{"compound": "MgCd2ZnSSe3", "space_group": "Pm", "method": "PBEsol", "remark": "doubtful", "mean electronic relative permittivity": 6.649, "long-wavelength refractive index (mean over directions)": 2.579}
{"compound": "KTl2InF4", "space_group": "Pm", "method": "LDA", "mean electronic relative permittivity": 4.362, "long-wavelength refractive index (mean over directions)": 2.088}
{"compound": "KNaAsH", "space_group": "P3m1", "method": "r2SCAN+D3(BJ)-ATM", "mean electronic relative permittivity": 4.626, "long-wavelength refractive index (mean over directions)": 2.151}
{"compound": "NaScBi2O6", "space_group": "R3", "system": "+1.5% biaxial strain in the (0001) plane", "method": "r2SCAN+D3(BJ)", "remark": "doubtful", "mean electronic relative permittivity": 6.023, "long-wavelength refractive index (mean over directions)": 2.454}
{"compound": "KAuC2", "space_group": "P42/mmc", "method": "LDA", "mean electronic relative permittivity": 4.900, "long-wavelength refractive index (mean over directions)": 2.214, "birefringence (extraordinary less ordinary index)": -0.264}
{"compound": "NaPS2", "space_group": "C2/c", "system": "on the lattice of NaAsS2", "method": "PBEsol", "remark": "doubtful", "mean electronic relative permittivity": 7.438, "long-wavelength refractive index (mean over directions)": 2.727}
{"compound": "CsK3Au2Bi2", "space_group": "Pm", "method": "PBEsol", "remark": "doubtful", "mean electronic relative permittivity": 9.098, "long-wavelength refractive index (mean over directions)": 3.016}
{"compound": "CaPb4Se5", "space_group": "I4/m", "method": "r2SCAN", "mean electronic relative permittivity": 12.95, "long-wavelength refractive index (mean over directions)": 3.599}
{"compound": "Mg2Cd3S5", "space_group": "R3m", "system": "at 1 GPa", "method": "r2SCAN+D4", "mean electronic relative permittivity": 4.707, "long-wavelength refractive index (mean over directions)": 2.170, "birefringence (extraordinary less ordinary index)": -0.012}
{"compound": "Mg2Zn2S3Te", "space_group": "Amm2", "system": "-2.4% uniaxial strain along [010]", "method": "PBEsol", "remark": "doubtful", "mean electronic relative permittivity": 5.739, "long-wavelength refractive index (mean over directions)": 2.396}
{"compound": "Na2La4Ta2S11O", "space_group": "P1", "system": "at 6 GPa", "method": "PBEsol", "remark": "doubtful", "mean electronic relative permittivity": 9.227, "long-wavelength refractive index (mean over directions)": 3.038}
{"compound": "CsK2Cu3As2", "space_group": "R-3m", "system": "at 2 GPa", "method": "EV93", "remark": "doubtful", "mean electronic relative permittivity": 7.717, "long-wavelength refractive index (mean over directions)": 2.778}
{"compound": "NaO", "space_group": "P-6m2", "method": "r2SCAN+D3(BJ)-ATM", "mean electronic relative permittivity": 2.421, "long-wavelength refractive index (mean over directions)": 1.556, "birefringence (extraordinary less ordinary index)": 0.169}
{"compound": "AlAs", "system": "+3% uniaxial strain along [110]", "method": "AK13", "mean electronic relative permittivity": 7.419, "long-wavelength refractive index (mean over directions)": 2.724, "observed": "unstrained AlAs (F-43m): electronic permittivity = 8.16 (300 K), refractive index = 2.97 (300 K)"}
{"compound": "Na2LiTaSSe3", "space_group": "Cm", "method": "r2SCAN", "mean electronic relative permittivity": 2.602, "long-wavelength refractive index (mean over directions)": 1.613}
{"compound": "Mg2HgZnTe3Se", "space_group": "Pm", "method": "r2SCAN", "remark": "doubtful", "mean electronic relative permittivity": 6.843, "long-wavelength refractive index (mean over directions)": 2.616}
{"compound": "TiPd2O6", "space_group": "P-31m", "method": "AM05+U", "remark": "doubtful", "mean electronic relative permittivity": 14.42, "long-wavelength refractive index (mean over directions)": 3.798}
{"compound": "K2SiN2", "space_group": "I4/mmm", "method": "PBEsol", "remark": "doubtful", "mean electronic relative permittivity": 3.484, "long-wavelength refractive index (mean over directions)": 1.867}
{"compound": "Ag2Zn2TeO6", "space_group": "C2/m", "method": "r2SCAN", "remark": "doubtful", "mean electronic relative permittivity": 4.065, "long-wavelength refractive index (mean over directions)": 2.016}
{"compound": "Sc2Se2O6ClF", "space_group": "Pm", "method": "r2SCAN+D3(BJ)", "mean electronic relative permittivity": 3.201, "long-wavelength refractive index (mean over directions)": 1.789}
{"compound": "Sr2CaSbCl3", "space_group": "P4/mmm", "method": "PBEsol", "mean electronic relative permittivity": 4.555, "long-wavelength refractive index (mean over directions)": 2.134}
{"compound": "CaAl2O4", "space_group": "P21/m", "method": "r2SCAN+D4", "mean electronic relative permittivity": 3.083, "long-wavelength refractive index (mean over directions)": 1.756, "observed": "CaAl2O4 (P21/c): refractive index = 1.643 (at 589 nm)"}
{"compound": "Rb4K2OTe2", "space_group": "I4/mmm", "method": "r2SCAN+D3(BJ)-ATM", "mean electronic relative permittivity": 3.867, "long-wavelength refractive index (mean over directions)": 1.966}
{"compound": "YAuTe2", "space_group": "R-3m", "method": "PBEsol", "remark": "doubtful", "mean electronic relative permittivity": 8.508, "long-wavelength refractive index (mean over directions)": 2.917}
{"compound": "Tl2TeSeO6F2", "space_group": "Pm", "method": "r2SCAN", "mean electronic relative permittivity": 3.858, "long-wavelength refractive index (mean over directions)": 1.964}
{"compound": "RbCs2P", "space_group": "Fm-3m", "method": "PBEsol", "remark": "doubtful", "mean electronic relative permittivity": 7.567, "long-wavelength refractive index (mean over directions)": 2.751}
{"compound": "NaCP", "space_group": "Cc", "method": "PBEsol", "mean electronic relative permittivity": 4.438, "long-wavelength refractive index (mean over directions)": 2.107}
{"compound": "Ba2LaTaO6", "space_group": "C2/m", "method": "PBEsol", "mean electronic relative permittivity": 4.735, "long-wavelength refractive index (mean over directions)": 2.176}
{"compound": "PbB2SiO6", "space_group": "R-3", "method": "LDA", "mean electronic relative permittivity": 3.944, "long-wavelength refractive index (mean over directions)": 1.986, "birefringence (extraordinary less ordinary index)": -0.047}
{"compound": "NaLiCa2AsP", "space_group": "Pmm2", "system": "1 + 1 superlattice", "method": "r2SCAN+D3(BJ)", "mean electronic relative permittivity": 5.640, "long-wavelength refractive index (mean over directions)": 2.375}
{"compound": "CdSbS2Br", "space_group": "C2/m", "method": "PBEsol", "mean electronic relative permittivity": 9.130, "long-wavelength refractive index (mean over directions)": 3.022}
{"compound": "K2WO2F4", "space_group": "C2/m", "method": "PBEsol", "mean electronic relative permittivity": 2.623, "long-wavelength refractive index (mean over directions)": 1.619, "lowest optical phonon at the zone centre (negative if imaginary) [cm⁻¹]": 16.07}